{"formula": "tungsten(VI) oxide (WO₃)", "sg": "P2₁/c, no. 14", "case": "Be(W) defect", "xc": "DFT-HSE06", "remark": "this charge state isn't settled", "distance from the Be atom to its nearest neighbour, O (charge -4) [Å]": 1.55, "displacement of the Be atom from the lattice site (charge -4) [Å]": 0.85}